{"formula": "amorphous Ga2O3", "case": "Ga atom (bonded to 5 O at 1.84 to 2.04 Å), melt-quench model no. 8, without defects", "xc": "r²SCAN", "remark": "such values missed their lab check; a learned potential made the glass", "C_Q(⁷¹Ga) [MHz]": 22.9, "asymmetry parameter η of the electric field gradient tensor": 0.81}
{"formula": "amorphous indium gallium zinc oxide with an atomic ratio of In:Ga:Zn = 2:3:1", "case": "Ga atom (bonded to 4 O; to 5 O without the defect; 2.14 Å from the defect) at an O vacancy holding one H (charge -1; as H on metal; the missing O was bonded to 1 In, 1 Ga and 2 Zn; nearest metals Zn at 1.8 Å, Zn at 1.9 Å, Ga at 2.1 Å, In at 2.4 Å and In at 3.4 Å)", "xc": "LAK on r2SCAN geometries", "remark": "such values missed their lab check; a learned potential made the glass; metals trap two of the electrons, and in HSE06 such forms are almost never as stable as charge +1", "C_Q(⁷¹Ga) [MHz]": 47.8}
{"formula": "amorphous indium gallium zinc oxide with an atomic ratio of In:Ga:Zn = 1:2:1", "case": "Ga atom (bonded to 4 O; 3.64 Å from the defect) at an O vacancy holding two H (charge +2; as one H on metal and a hydroxyl; the missing O was bonded to 2 Ga and 1 Zn; nearest metals Ga at 1.6 Å, Zn at 2.7 Å, Ga at 2.8 Å, Ga at 2.8 Å and Ga at 3.1 Å)", "xc": "HSE06 on r2SCAN geometries", "remark": "such values missed their lab check; a learned potential made the glass; the sign means little, as η is near 1", "C_Q(⁷¹Ga) [MHz]": -19.6}
{"formula": "a-In-Ga-O (cation ratio In:Ga = 1:2)", "case": "Ga atom (bonded to 5 O; 2.31 Å from the defect) at interstitial H (charge -1; as a hydroxyl; nearest metals Ga at 2.3 Å, Ga at 2.5 Å, Ga at 2.5 Å, Ga at 2.6 Å and In at 3.0 Å)", "xc": "LAK on r2SCAN geometries", "remark": "such values missed their lab check; a learned potential made the glass; metals trap two of the electrons, and in HSE06 such forms are almost never as stable as charge +1; includes a lasting rearrangement of the glass", "C_Q(⁷¹Ga) [MHz]": 16.1}
{"formula": "a-Ga-Zn-O (cation ratio Ga:Zn = 1:1)", "case": "Ga atom (bonded to 4 O; 3.66 Å from the defect) at an O vacancy holding one H (charge -1; as H on metal; the missing O was bonded to 2 Ga and 1 Zn; nearest metals Zn at 1.7 Å, Ga at 1.9 Å, Zn at 2.5 Å, Zn at 3.0 Å and Ga at 3.1 Å)", "xc": "HSE06 on r2SCAN geometries", "remark": "such values missed their lab check; a learned potential made the glass; metals trap two of the electrons; includes a lasting rearrangement of the glass; the sign means little, as η is near 1", "C_Q(⁷¹Ga) [MHz]": -20.6}
{"formula": "a-Ga-Zn-O (cation ratio Ga:Zn = 2:1)", "case": "Ga atom (bonded to 6 O; to 4 O without the defect; 3.06 Å from the defect) at interstitial H (charge -1; as a hydroxyl; nearest metals Ga at 2.2 Å, Ga at 2.2 Å, Zn at 2.4 Å, Ga at 2.9 Å and Ga at 3.1 Å)", "xc": "r²SCAN", "remark": "such values missed their lab check; a learned potential made the glass; metals trap two of the electrons", "C_Q(⁷¹Ga) [MHz]": -15.9, "asymmetry parameter η of the electric field gradient tensor": 0.71}
{"formula": "amorphous indium gallium zinc oxide with an atomic ratio of In:Ga:Zn = 1:4:1", "case": "Ga atom (bonded to 4 O; 3.56 Å from the defect) at an O vacancy (charge +2; the missing O was bonded to 3 Ga; nearest metals Ga at 2.4 Å, Ga at 2.8 Å, Ga at 2.9 Å, Ga at 3.2 Å and Ga at 3.3 Å)", "xc": "HSE06 on r2SCAN geometries", "remark": "such values missed their lab check; a learned potential made the glass; includes a lasting rearrangement of the glass; the sign means little, as η is near 1", "C_Q(⁷¹Ga) [MHz]": -20.6}
{"formula": "a-In-Ga-O (cation ratio In:Ga = 1:5)", "case": "Ga atom (bonded to 5 O; 3.65 Å from the defect) at an O vacancy with two H 3.9 and 4.1 Å away (charge 0; as two H on metals; the missing O was bonded to 3 Ga; the metals nearest to the vacant site are Ga at 2.1 Å, Ga at 2.1 Å, Ga at 2.8 Å, Ga at 2.9 Å and Ga at 2.9 Å)", "xc": "r²SCAN", "remark": "such values missed their lab check; a learned potential made the glass; includes a lasting rearrangement of the glass; the sign means little, as η is near 1", "C_Q(⁷¹Ga) [MHz]": 10.8, "asymmetry parameter η of the electric field gradient tensor": 0.99}